Relaxed structures from a DFT study of these cases:
- an O vacancy with added H and NH2 near the interface of SiO2 on Si(001) (model 2)
- an O vacancy near the interface of SiO2 on Si(001) (model 2)

They can include metastable forms and reference structures, such as a clean host or a free molecule. Learned potentials proposed many of the starting structures, and made any amorphous part.

A periodic cell (H9NO83Si167, charge +1, net moment 1 μB), relaxed in r2SCAN:
260
Lattice="12.1738 0 0 0 12.1738 0 0.0833 -0.0539 29.9199" pbc="T T T"
H 12.121 8.193 0.058
Si 9.063 6.961 0.208
Si 7.023 10.759 0.538
Si 4.106 5.262 0.665
O 7.847 7.946 0.664
Si 0.931 0.419 0.812
O 8.598 5.588 0.931
H 3.525 1.243 1.12
Si 10.057 3.019 1.089
O 3.867 6.813 1.058
Si 11.159 7.767 1.09
O 2.041 11.435 1.142
Si 4.91 1.772 1.216
Si 0.02 4.108 1.215
Si 10.905 11.655 1.256
Si 7.311 8.855 1.939
O 2.983 9.112 1.887
Si 6.144 0.066 2.211
Si 8.73 4.601 2.231
Si 1.13 2.346 2.293
Si 4.734 3.771 2.368
Si 3.538 7.662 2.413
Si 9.918 1.161 2.483
Si 12.05 6.078 2.461
Si 10.989 9.666 2.464
Si 2.509 10.577 2.453
Si 6.734 4.283 3.534
Si 5.584 8.012 3.507
Si 7.925 0.672 3.635
Si 9.028 9.2 3.62
Si 4.35 11.509 3.613
Si 2.953 3.017 3.676
Si 1.792 6.687 3.701
Si 10.27 5.468 3.82
Si 0.632 10.234 3.827
Si 11.646 1.823 3.874
Si 6.125 6.137 4.896
Si 3.672 1.176 4.973
Si 7.303 2.489 4.991
Si 2.389 4.85 5.048
Si 9.634 7.36 5.043
Si 4.935 9.726 5.015
Si 8.487 11.005 5.018
Si 0.046 12.117 5.131
Si 10.969 3.665 5.157
Si 1.218 8.44 5.165
Si 4.287 5.49 6.308
Si 1.893 0.574 6.42
Si 5.479 1.841 6.35
Si 9.107 3.044 6.425
Si 7.852 6.715 6.404
Si 11.496 7.899 6.431
Si 3.099 9.104 6.401
Si 6.699 10.372 6.406
Si 10.33 11.552 6.404
Si 0.615 4.283 6.482
Si 6.089 0.025 7.74
Si 4.875 3.67 7.719
Si 3.676 7.282 7.745
Si 9.731 1.204 7.765
Si 1.247 2.412 7.769
Si 8.496 4.883 7.763
Si 12.138 6.1 7.815
Si 7.274 8.543 7.768
Si 10.933 9.74 7.781
Si 2.484 10.927 7.776
Si 7.91 0.599 9.116
Si 11.58 1.797 9.114
Si 3.061 3.047 9.12
Si 6.685 4.256 9.125
Si 1.828 6.724 9.12
Si 5.461 7.927 9.135
Si 9.103 9.134 9.126
Si 0.618 10.346 9.113
Si 4.293 11.577 9.129
Si 10.315 5.472 9.152
Si 12.198 -0.019 10.502
Si 3.66 1.208 10.495
Si 7.279 2.402 10.477
Si 10.934 3.612 10.467
Si 2.43 4.886 10.461
Si 6.092 6.104 10.473
Si 9.719 7.327 10.485
Si 1.227 8.549 10.503
Si 4.88 9.761 10.505
Si 8.519 10.961 10.492
Si 9.11 2.975 11.825
Si 0.586 4.267 11.797
Si 4.27 5.483 11.814
Si 7.907 6.731 11.848
Si 11.534 7.962 11.844
Si 1.852 0.579 11.883
Si 5.473 1.785 11.873
Si 3.043 9.198 11.87
Si 6.713 10.367 11.872
Si 10.357 11.549 11.853
Si 1.233 2.456 13.149
Si 8.477 4.833 13.104
Si 12.104 6.101 13.129
Si 3.707 7.345 13.131
Si 9.707 1.158 13.227
Si 4.873 3.646 13.173
Si 7.374 8.579 13.242
Si 10.985 9.771 13.283
Si 6.039 12.129 13.281
Si 2.432 10.956 13.355
Si 1.805 6.755 14.352
Si 11.592 1.821 14.476
Si 3.056 3.041 14.522
Si 6.708 4.232 14.519
Si 10.242 5.478 14.469
Si 5.529 7.945 14.531
Si 7.881 0.508 14.618
Si 9.214 9.146 14.787
Si 0.592 10.363 14.767
Si 4.267 11.504 14.761
H 10.662 8.469 15.487
Si 2.51 5.011 15.69
Si 10.922 3.645 15.783
Si 6.249 6.127 15.823
Si 7.386 2.433 15.873
Si 12.135 0.157 16.042
Si 3.654 1.281 15.979
Si 9.241 7.04 15.981
Si 1.215 8.353 15.958
Si 4.886 9.575 16.12
Si 8.51 10.985 16.198
O 7.75 6.493 16.519
Si 0.617 4.42 16.936
Si 11.381 7.468 16.983
Si 4.171 6.016 17.057
Si 5.55 1.977 17.219
Si 9.334 2.625 17.214
Si 10.097 0.294 17.295
Si 3.244 8.237 17.296
Si 1.797 0.863 17.373
Si 6.761 9.953 17.565
N 12.062 5.886 17.868
O 5.289 3.317 18.108
H 2.163 11.887 18.237
O 6.002 0.83 18.265
O 11.28 8.364 18.339
H 11.3 5.518 18.445
Si 1.452 2.943 18.524
H 0.566 6.257 18.541
O 9.167 3.443 18.66
Si 4.245 4.386 18.726
O 3.008 8.546 18.895
Si 6.022 11.595 19.046
O 2.855 3.6 19.058
Si 7.301 8.361 19.341
O 9.757 10.231 19.317
O 8.866 7.819 19.352
O 6.274 7.094 19.496
Si 10.217 8.712 19.501
Si 10.438 11.696 19.471
O 4.53 11.335 19.634
O 0.402 2.982 19.765
O 12.019 11.656 19.884
O 4.851 4.937 20.116
Si 8.885 3.25 20.256
O 7.062 11.718 20.288
O 7.858 2.025 20.455
Si 2.949 8.336 20.505
H 7.124 9.166 20.571
O 9.633 0.17 20.72
Si 5.385 6.362 20.662
O 2.313 0.028 20.774
O 1.451 7.854 20.895
O 11.02 8.61 20.88
Si 8.082 0.535 21.049
O 10.287 2.923 20.991
O 8.231 4.541 20.984
O 4.092 7.289 20.989
Si 3.639 11.272 20.98
Si 11.873 2.763 21.206
O 3.199 9.743 21.235
Si 0.744 12.097 21.177
O 0.165 1.318 21.742
Si 12.21 7.881 21.693
O 11.725 6.342 21.772
O 6.298 6.006 21.954
O 4.536 11.738 22.226
O 0.144 3.845 22.299
Si 7.333 4.803 22.328
O 0.663 10.986 22.315
H 7.871 0.459 22.494
O 6.593 3.417 22.751
Si 12.014 5.28 22.953
O 0.112 8.621 23.135
O 8.241 5.24 23.598
Si 12.222 10.191 23.564
O 1.148 5.806 23.715
Si 4.586 0.02 23.774
O 4.958 1.584 23.753
O 10.709 10.726 23.785
O 10.806 5.304 24.001
Si 6.111 2.646 24.101
O 3.128 11.914 24.418
Si 9.424 4.791 24.62
O 5.703 11.404 24.615
O 9.546 3.176 24.714
O 7.329 1.851 24.832
O 8.2 10.648 24.757
O 6.316 8.887 24.948
O 0.967 10.454 24.874
O 3.236 5.226 25.003
O 5.606 6.362 24.957
Si 9.722 11.094 25.02
O 5.492 3.754 25.085
O 9.67 0.539 25.213
Si 1.654 5.416 25.189
Si 6.722 10.399 25.343
Si 8.837 1.915 25.436
Si 4.741 5.107 25.501
Si 2.383 10.97 25.493
O 0.969 3.991 25.6
Si 6.05 7.61 25.883
O 3.322 9.712 25.881
O 9.213 5.457 26.081
O 1.284 6.635 26.193
O 10.297 10.181 26.221
O 2.915 2.472 26.532
O 7.39 7.255 26.713
O 0.451 1.567 26.811
Si 1.379 2.921 26.757
O 4.864 7.915 26.939
O 2.137 11.754 26.88
O 8.781 2.235 27.015
O 6.669 10.551 26.974
O 4.72 5.169 27.117
H 3.622 2.644 27.164
Si 8.279 6.031 27.275
Si 3.735 9.003 27.289
O 12.018 8.514 27.492
Si 1.092 7.443 27.587
Si 11.121 9.882 27.569
Si 0.893 0.24 27.666
O 7.3 4.822 27.754
O 11.99 11.224 27.845
O 2.427 8.306 27.931
O 5.426 2.927 28.075
O 1.153 3.702 28.138
Si 5.766 4.519 28.15
O 5.502 0.305 28.262
O 4.417 10.065 28.319
Si 5.831 10.879 28.353
O 9.277 0.157 28.492
Si 8.876 1.727 28.531
O 9.15 6.598 28.522
O 0.915 6.288 28.728
O 9.999 9.791 28.761
Si 5.862 1.686 29.037
O 1.268 0.751 29.162
O 7.455 1.834 29.29
Si 1.31 4.798 29.293
O 9.878 2.652 29.4
O 5.49 5.135 29.61
Si 9.387 11.1 29.582
O 2.878 4.735 29.756

A periodic cell (H9NO83Si167, charge +2), relaxed in r2SCAN:
260
Lattice="12.1738 0 0 0 12.1738 0 0.0833 -0.0539 29.9199" pbc="T T T"
H 12.123 8.181 0.055
Si 9.061 6.949 0.204
Si 7.039 10.752 0.546
Si 4.109 5.246 0.653
O 7.847 7.939 0.655
Si 0.933 0.414 0.817
O 8.592 5.581 0.934
O 3.869 6.798 1.047
H 3.523 1.228 1.118
Si 10.062 3.01 1.086
Si 11.159 7.754 1.083
O 2.042 11.424 1.132
Si 4.908 1.759 1.207
Si 0.025 4.094 1.207
Si 10.911 11.648 1.259
Si 7.315 8.842 1.934
O 2.983 9.097 1.878
Si 6.146 0.057 2.206
Si 8.731 4.588 2.226
Si 1.132 2.336 2.295
Si 4.737 3.758 2.358
Si 3.539 7.647 2.4
Si 2.511 10.562 2.44
Si 9.918 1.152 2.479
Si 12.051 6.064 2.452
Si 10.99 9.653 2.457
Si 6.735 4.267 3.526
Si 5.585 7.996 3.496
Si 7.927 0.66 3.629
Si 9.03 9.183 3.614
Si 4.351 11.494 3.602
Si 2.958 3.004 3.669
Si 1.793 6.671 3.69
Si 10.273 5.454 3.813
Si 0.633 10.219 3.816
Si 11.646 1.811 3.869
Si 6.125 6.12 4.885
Si 3.673 1.158 4.961
Si 7.304 2.474 4.982
Si 2.39 4.835 5.039
Si 9.636 7.345 5.035
Si 4.933 9.709 5.003
Si 8.486 10.988 5.007
Si 0.044 12.101 5.117
Si 10.969 3.652 5.15
Si 1.218 8.424 5.154
Si 5.482 1.821 6.336
Si 4.288 5.473 6.297
Si 1.891 0.557 6.403
Si 9.108 3.028 6.414
Si 7.852 6.697 6.393
Si 11.498 7.88 6.421
Si 3.098 9.087 6.389
Si 6.698 10.353 6.392
Si 10.33 11.533 6.39
Si 0.616 4.265 6.474
Si 6.088 0.005 7.726
Si 9.731 1.185 7.748
Si 4.875 3.647 7.701
Si 3.675 7.265 7.731
Si 1.246 2.389 7.757
Si 8.495 4.866 7.751
Si 12.14 6.081 7.806
Si 7.272 8.524 7.756
Si 10.933 9.722 7.766
Si 2.478 10.914 7.758
Si 7.913 0.576 9.098
Si 11.578 1.769 9.101
Si 3.062 3.025 9.102
Si 6.683 4.233 9.106
Si 10.315 5.45 9.14
Si 1.831 6.706 9.107
Si 5.457 7.91 9.12
Si 9.103 9.113 9.108
Si 0.617 10.328 9.097
Si 4.284 11.566 9.107
Si 10.937 3.585 10.448
Si 2.439 4.862 10.44
Si 6.084 6.08 10.45
Si 3.655 1.191 10.484
Si 7.281 2.377 10.456
Si 9.72 7.309 10.469
Si 1.225 8.531 10.486
Si 4.86 9.753 10.479
Si 8.521 10.938 10.476
Si 12.19 12.127 10.495
Si 9.113 2.943 11.803
Si 0.597 4.236 11.766
Si 4.269 5.464 11.803
Si 7.9 6.7 11.813
Si 11.542 7.936 11.825
Si 6.691 10.363 11.827
Si 1.845 0.556 11.87
Si 5.471 1.786 11.857
Si 3.035 9.182 11.856
Si 10.358 11.498 11.854
Si 1.246 2.439 13.131
Si 8.486 4.807 13.071
Si 12.125 6.066 13.09
Si 3.685 7.324 13.115
Si 9.718 1.122 13.208
Si 4.893 3.644 13.178
Si 7.306 8.557 13.17
Si 10.976 9.714 13.3
Si 2.41 10.933 13.347
Si 6.015 12.117 13.251
Si 1.798 6.724 14.342
Si 10.271 5.43 14.415
Si 11.602 1.798 14.455
Si 3.069 3.029 14.511
Si 6.741 4.249 14.524
Si 5.501 7.929 14.503
Si 7.857 0.537 14.585
Si 9.117 9.087 14.629
Si 4.25 11.496 14.739
Si 0.574 10.319 14.777
Si 10.972 3.639 15.748
Si 2.563 5.006 15.68
Si 6.338 6.175 15.815
Si 9.363 7.066 15.833
Si 7.416 2.447 15.881
Si 12.208 0.16 16.023
Si 3.693 1.278 15.967
Si 1.166 8.304 15.959
Si 8.199 10.802 15.978
Si 4.806 9.546 16.082
O 7.859 6.623 16.444
Si 0.674 4.373 16.906
H 9.31 11.558 16.973
Si 4.23 6.01 17.055
Si 11.416 7.368 17.075
Si 5.581 1.98 17.219
Si 9.366 2.728 17.224
Si 3.206 8.194 17.299
Si 1.863 0.835 17.381
Si 10.356 0.545 17.463
Si 6.649 9.888 17.573
N 12.074 5.786 17.89
O 5.308 3.297 18.133
O 6.062 0.81 18.224
H 2.19 11.84 18.235
H 11.306 5.375 18.431
Si 1.486 2.907 18.511
O 11.298 8.192 18.465
H 0.55 6.132 18.603
O 9.185 3.547 18.66
Si 4.262 4.378 18.731
O 3.003 8.53 18.892
O 2.868 3.595 19.049
Si 6.036 11.598 19.038
O 9.909 10.275 19.158
O 8.845 7.921 19.418
Si 7.258 8.362 19.378
O 6.284 7.061 19.521
Si 10.236 8.748 19.542
Si 10.538 11.713 19.566
O 0.406 2.946 19.723
O 4.556 11.389 19.655
O 12.102 11.66 19.989
O 4.838 4.927 20.131
O 7.126 11.691 20.235
Si 8.91 3.263 20.254
O 7.932 1.988 20.375
Si 2.944 8.346 20.509
H 7.004 9.195 20.573
Si 5.372 6.347 20.689
O 2.381 0.081 20.84
O 9.659 0.08 20.806
O 1.435 7.904 20.9
O 11.009 8.74 20.943
Si 8.105 0.518 21.04
O 10.314 2.899 20.961
O 8.238 4.521 21.008
O 4.081 7.288 20.989
Si 3.684 11.289 21.016
Si 11.905 2.792 21.191
O 3.219 9.76 21.209
Si 0.822 -0.026 21.273
Si 12.203 7.958 21.722
O 0.221 1.379 21.784
O 11.687 6.43 21.785
O 6.288 5.982 21.971
O 0.164 3.938 22.21
Si 7.325 4.779 22.349
O 4.6 11.69 22.266
O 0.748 11.06 22.426
H 7.82 0.492 22.473
O 6.594 3.381 22.735
Si 12.002 5.336 22.935
O 0.152 8.674 23.165
O 8.22 5.217 23.62
Si 0.081 10.233 23.63
O 1.129 5.843 23.715
Si 4.609 0.002 23.811
O 4.956 1.572 23.76
O 10.734 10.756 23.805
O 10.787 5.291 23.967
Si 6.108 2.635 24.103
O 3.143 11.892 24.433
Si 9.424 4.777 24.626
O 9.552 3.163 24.715
O 5.728 11.417 24.671
O 7.329 1.851 24.835
O 8.216 10.63 24.765
O 3.229 5.23 24.975
O 5.596 6.364 24.954
O 6.314 8.886 24.953
O 0.975 10.464 24.958
Si 9.731 11.093 25.039
O 5.49 3.762 25.06
O 9.663 0.535 25.232
Si 1.649 5.424 25.18
Si 8.834 1.912 25.447
Si 6.742 10.386 25.37
Si 4.729 5.106 25.49
Si 2.411 10.973 25.542
O 0.96 3.995 25.575
Si 6.055 7.603 25.884
O 3.345 9.711 25.918
O 9.232 5.444 26.085
O 1.294 6.632 26.199
O 10.313 10.175 26.229
O 2.923 2.511 26.483
Si 1.381 2.926 26.733
O 7.407 7.245 26.692
O 0.467 1.563 26.8
O 2.182 11.779 26.919
O 8.773 2.238 27.023
O 4.883 7.9 26.957
O 6.7 10.52 27
H 3.614 2.6 27.148
O 4.708 5.151 27.105
Si 8.283 6.019 27.269
Si 3.756 8.987 27.318
O 12.036 8.512 27.501
Si 1.105 7.436 27.598
Si 11.143 9.88 27.576
Si 0.908 0.249 27.675
O 7.293 4.815 27.732
O 12.016 11.222 27.843
O 2.444 8.289 27.95
O 5.433 2.908 28.061
O 1.157 3.703 28.116
Si 5.761 4.503 28.133
O 5.521 0.287 28.259
O 4.441 10.044 28.349
Si 5.853 10.862 28.371
O 9.281 0.152 28.491
Si 8.877 1.722 28.536
O 9.148 6.582 28.521
O 0.92 6.279 28.734
O 10.019 9.79 28.767
Si 5.868 1.673 29.031
O 1.26 0.77 29.172
O 7.459 1.826 29.299
Si 1.314 4.784 29.284
O 9.883 2.646 29.398
O 5.49 5.117 29.596
Si 9.399 11.097 29.582
O 2.88 4.714 29.751

A periodic cell (H9NO83Si167, charge +2), relaxed in r2SCAN:
260
Lattice="12.1738 0 0 0 12.1738 0 0.0833 -0.0539 29.9199" pbc="T T T"
H 12.126 8.198 0.055
Si 9.063 6.969 0.204
Si 7.024 10.767 0.532
Si 4.105 5.268 0.658
O 7.848 7.956 0.657
Si 0.929 0.427 0.81
O 8.595 5.6 0.933
H 3.521 1.25 1.121
Si 10.058 3.028 1.084
O 3.864 6.818 1.052
Si 11.16 7.774 1.083
O 2.04 11.442 1.138
Si 4.907 1.779 1.211
Si 0.021 4.115 1.207
Si 10.905 11.663 1.253
Si 7.311 8.862 1.931
O 2.982 9.118 1.884
Si 6.144 0.072 2.204
Si 8.728 4.607 2.226
Si 1.128 2.353 2.289
Si 4.732 3.777 2.362
Si 3.536 7.667 2.405
Si 2.509 10.583 2.446
Si 9.916 1.169 2.477
Si 12.048 6.084 2.454
Si 10.989 9.672 2.458
Si 6.732 4.287 3.529
Si 5.583 8.015 3.499
Si 7.924 0.677 3.629
Si 9.027 9.204 3.613
Si 4.35 11.514 3.606
Si 2.952 3.022 3.67
Si 1.79 6.692 3.694
Si 10.269 5.473 3.815
Si 0.631 10.239 3.82
Si 11.643 1.83 3.868
Si 6.122 6.141 4.89
Si 3.672 1.18 4.966
Si 7.301 2.493 4.984
Si 2.388 4.855 5.04
Si 9.632 7.366 5.036
Si 4.932 9.728 5.006
Si 8.485 11.008 5.009
Si 0.043 12.123 5.121
Si 10.966 3.671 5.151
Si 1.216 8.445 5.158
Si 5.479 1.844 6.343
Si 4.284 5.493 6.302
Si 1.89 0.578 6.409
Si 9.105 3.048 6.417
Si 7.85 6.719 6.397
Si 11.495 7.903 6.422
Si 3.097 9.107 6.394
Si 6.696 10.373 6.395
Si 10.329 11.555 6.394
Si 0.614 4.288 6.474
Si 6.085 0.023 7.729
Si 4.873 3.672 7.712
Si 3.673 7.285 7.739
Si 9.73 1.206 7.753
Si 1.247 2.416 7.757
Si 8.492 4.886 7.755
Si 12.138 6.105 7.807
Si 7.27 8.546 7.761
Si 10.933 9.744 7.771
Si 2.478 10.932 7.765
Si 7.909 0.595 9.1
Si 11.58 1.798 9.099
Si 3.059 3.046 9.112
Si 6.683 4.26 9.119
Si 10.314 5.473 9.14
Si 1.826 6.727 9.114
Si 5.456 7.93 9.128
Si 9.102 9.139 9.114
Si 0.617 10.347 9.106
Si 4.283 11.584 9.116
Si 2.436 4.886 10.45
Si 12.201 -0.014 10.491
Si 3.653 1.209 10.492
Si 7.274 2.394 10.457
Si 10.936 3.612 10.451
Si 6.087 6.108 10.47
Si 9.719 7.331 10.469
Si 1.226 8.55 10.501
Si 4.858 9.769 10.488
Si 8.519 10.961 10.486
Si 9.109 2.962 11.794
Si 0.595 4.251 11.778
Si 4.266 5.485 11.816
Si 7.912 6.737 11.833
Si 11.531 7.956 11.833
Si 6.684 10.391 11.838
Si 10.362 11.56 11.843
Si 1.848 0.569 11.885
Si 5.469 1.797 11.862
Si 3.038 9.195 11.875
Si 1.241 2.45 13.146
Si 8.459 4.816 13.062
Si 12.136 6.092 13.103
Si 3.701 7.342 13.142
Si 9.71 1.165 13.223
Si 4.878 3.654 13.176
Si 7.31 8.592 13.204
Si 11.014 9.777 13.277
Si 6.019 12.141 13.268
Si 2.421 10.943 13.369
Si 10.278 5.362 14.388
Si 1.808 6.73 14.366
Si 11.608 1.795 14.476
Si 3.068 3.025 14.52
Si 6.717 4.261 14.519
Si 5.514 7.961 14.549
Si 9.056 9.492 14.542
Si 7.849 0.57 14.596
Si 0.579 10.35 14.801
Si 4.26 11.508 14.761
H 9.491 8.295 15.571
Si 2.558 4.996 15.691
Si 10.961 3.612 15.803
Si 6.314 6.165 15.826
Si 7.389 2.476 15.875
Si 3.662 1.276 15.991
Si 9.43 6.756 16.022
Si 1.183 8.315 15.973
Si 12.135 0.146 16.063
Si 4.858 9.585 16.131
Si 8.441 11.078 16.214
O 7.863 6.564 16.486
Si 0.692 4.336 16.937
Si 4.215 6.012 17.069
Si 5.564 1.982 17.223
Si 9.337 2.637 17.221
Si 11.512 7.3 17.178
Si 10.093 0.314 17.305
Si 3.234 8.219 17.316
Si 1.823 0.798 17.395
Si 6.737 9.948 17.573
N 12.204 5.765 17.997
O 5.316 3.312 18.129
O 6.045 0.823 18.242
H 2.194 11.788 18.208
Si 1.494 2.865 18.546
O 11.316 8.204 18.494
H 11.486 5.374 18.614
H 0.757 6.097 18.64
O 9.165 3.467 18.655
Si 4.263 4.374 18.742
O 2.989 8.521 18.909
O 2.878 3.574 19.06
Si 6.021 11.604 19.052
O 9.823 10.2 19.235
O 8.851 7.823 19.386
Si 7.286 8.369 19.365
O 6.249 7.111 19.507
Si 10.45 11.681 19.468
Si 10.214 8.687 19.576
O 4.521 11.373 19.625
O 0.42 2.971 19.76
O 12.03 11.667 19.875
O 4.848 4.941 20.13
Si 8.889 3.248 20.256
O 7.06 11.71 20.29
O 7.881 2.005 20.434
Si 2.935 8.342 20.527
H 7.108 9.188 20.583
O 9.627 0.108 20.723
Si 5.372 6.368 20.684
O 2.312 0.035 20.774
O 1.426 7.899 20.916
O 10.298 2.905 20.964
O 8.235 4.534 20.985
O 4.068 7.282 21.007
O 10.973 8.655 20.979
Si 3.643 11.29 20.983
Si 8.088 0.521 21.053
Si 11.882 2.758 21.206
O 3.221 9.754 21.225
Si 0.745 12.094 21.185
O 0.165 1.315 21.748
Si 12.196 7.905 21.743
O 11.722 6.361 21.776
O 6.307 6.013 21.955
O 4.543 11.753 22.223
O 0.141 3.859 22.277
Si 7.339 4.805 22.335
O 0.661 10.969 22.306
H 7.873 0.464 22.498
O 6.598 3.421 22.748
Si 12.017 5.289 22.953
O 0.122 8.627 23.187
O 8.251 5.248 23.594
Si 12.224 10.208 23.585
O 4.962 1.596 23.747
O 1.156 5.81 23.704
Si 4.592 0.032 23.777
O 10.712 10.748 23.785
O 10.812 5.306 24.001
Si 6.114 2.654 24.103
O 3.133 11.928 24.416
Si 9.429 4.798 24.625
O 5.71 11.413 24.609
O 9.547 3.184 24.713
O 7.332 1.858 24.828
O 8.204 10.66 24.754
O 6.322 8.896 24.941
O 0.969 10.493 24.884
O 3.242 5.242 24.996
O 5.615 6.369 24.952
Si 9.723 11.106 25.025
O 5.496 3.766 25.081
O 9.672 0.55 25.218
Si 1.659 5.425 25.184
Si 6.726 10.407 25.341
Si 8.838 1.925 25.439
Si 4.745 5.119 25.499
Si 2.393 10.991 25.502
O 0.974 3.998 25.587
Si 6.056 7.619 25.878
O 3.325 9.726 25.88
O 9.217 5.467 26.08
O 1.28 6.641 26.185
O 10.303 10.189 26.219
O 2.92 2.489 26.518
Si 1.383 2.929 26.748
O 7.395 7.267 26.71
O 0.456 1.575 26.804
O 4.867 7.923 26.93
O 2.153 11.774 26.889
O 8.776 2.248 27.016
O 6.671 10.559 26.97
O 4.723 5.179 27.114
H 3.623 2.637 27.161
Si 8.281 6.041 27.273
Si 3.738 9.01 27.285
O 12.021 8.521 27.489
Si 1.094 7.45 27.581
Si 11.127 9.89 27.567
Si 0.897 0.253 27.666
O 7.302 4.832 27.751
O 11.999 11.231 27.841
O 2.43 8.311 27.923
O 5.431 2.934 28.07
O 1.154 3.712 28.127
Si 5.768 4.527 28.146
O 5.502 0.312 28.258
O 4.419 10.07 28.318
Si 5.831 10.886 28.348
O 9.279 0.166 28.488
Si 8.875 1.735 28.531
O 9.154 6.605 28.521
O 0.918 6.296 28.724
O 10.005 9.8 28.759
Si 5.862 1.693 29.032
O 1.263 0.767 29.162
O 7.455 1.837 29.293
Si 1.312 4.805 29.284
O 9.878 2.66 29.397
O 5.492 5.14 29.608
Si 9.39 11.108 29.576
O 2.878 4.737 29.752
